Calculated properties

Within r²SCAN+rVV10, a surface O atom (bonded to Si, and to Ru of the adsorbate; accepting an H bond from O; 0.4 Å below the adsorbate-free surface's top heavy atom) beside the adsorbed product of the step O-Ru(C5H5)* + N2H4 → O-Ru(NHNH2)* + CpH (earlier: RuCp2 binds at O-H and loses Cp as CpH) on low-cristobalite SiO2 (101) facet terminated by single silanols at 4.9/nm² (surface coverage 0.61 nm⁻²) (remark: the product may have lower forms) is found to have a bond length O-Si of 1.60 Å, a bond length O-Ru (to the adsorbate) of 2.07 Å and a hydrogen-bond length from H to its acceptor (accepted from O) of 2.16 Å.